Calculated properties

Formula	Space group	Theory	Remark	Result
RbLiMg2F6	P4/mmm	DFT-r2SCAN	-	magnetic moment 0.00 Bohr magnetons per atom
KIF6	R-3m	vdW-DF3-opt2	-	ΔH_f -2.04 eV/atom
orthorhombic LiBi(CO₃)₂	Pmn2₁	DD-r2SCANH with spin-orbit coupling	-	DD-r2SCANH minimum direct gap minus fundamental gap 0.00 eV
cubic La₃AsBr₃	Pm3̄m	DFT-r2SCAN	-	electrical resistivity of a square nanowire 8 nm wide at 300 K (r2SCAN) 56.7 μΩ-cm
NaLi3N	P-3m1	r2SCAN+rVV10	-	magnetic moment 0.00 Bohr magnetons per atom
trigonal AlS	P3̄m1	r2SCAN+rVV10, averaged at 300 K	-	⟨m_h*⟩ 0.77 m₀
orthorhombic MgTcB₄	Immm	DFT-r2SCAN	-	ΔH_f -0.29 eV/atom
tetragonal LiGaS₂	I4̄2d	r2SCAN+rVV10	-	magnetic moment 0.00 Bohr magnetons per atom
cubic perovskite CsSrF₃	-	the Bethe-Salpeter equation (on r2SCAN's bands, from G0W0's gap)	-	calculated E_opt (lowest bright exciton, QP gap from G0W0) 9.18 eV
tetragonal SrNi₂Ge₂	I4/mmm	DFT-r2SCAN	-	volume per atom 17.8 Å^3/atom
tetragonal LiAlTiO₄	P4₁22	G0W0 from r2SCAN	-	one-shot GW gap E_g to which the spectrum is adjusted 5.54 eV; calculated G0W0 band gap 5.54 eV
orthorhombic KCoTiO₄	Pma2	DFT-HSE06	-	calculated minimum direct band gap 4.27 eV
LiNiSb	F-43m	DFT-r2SCAN	-	volume-normalized absorption cross-section of a small spherical particle in water, averaged over λ = 700–1350 nm 5.0 μm² per μm³; volume-normalized absorption cross-section of a small spherical particle in water, averaged over λ = 400–700 nm 39.4 μm² per μm³
orthorhombic Cu₃Ga₃Se₄Br₄	I222	r2SCAN+D4	-	mass density 5.04 g/cm³; signed distance to the hull of all other phases (positive above) 5 meV per atom
PdH	P63/mmc	r2SCAN+rVV10	-	transport spin polarisation P_t (negative for minority spin) 0.0 %; RMS Fermi velocity v_F,rms 7.74 10⁵ m/s; smallest principal plasma frequency 6.51 eV; resistivity–mean free path product 8.7 10⁻¹⁶ Ω m²; resistivity × electron MFP, best axis 8.7 10⁻¹⁶ Ω m²; ρ_0λ along the worst transport axis 8.8 10⁻¹⁶ Ω m²
orthorhombic BaAu₂GeSe₄	I222	r2SCAN+rVV10	-	magnetic moment 0.00 Bohr magnetons per atom
Ca4IrN3	Amm2	r2SCAN+rVV10	-	volume per atom 19.6 Å^3/atom
rhombohedral LiCrS₂	R3m	DFT-r2SCAN	-	ΔH_f -1.25 eV/atom
matlockite-type BiOBr	-	r2SCAN+rVV10	-	magnetic moment 0.00 Bohr magnetons per atom
tetragonal Zr₂TiTaP₂	P4̄m2	DFT-r2SCAN	-	mass density 7.80 g/cm³; cohesive energy E_c 6.29 eV/atom; D(E_F) 0.495 per eV per atom
trigonal NaLi₂H₃	P3̄m1	r2SCANh	-	calculated VBM–CBM gap 5.07 eV
Li2BeSiO4	I-4	DFT-r2SCAN	-	static relative permittivity 6.2
orthorhombic Be₂B₃P₇O₂₄	C222	r2SCAN+rVV10	without LO-TO splitting	highest optical phonon frequency at Γ 1341 cm⁻¹
cubic Ac₄Rh₃	I4̄3d	DFT-r2SCAN	-	ΔH_f -0.66 eV/atom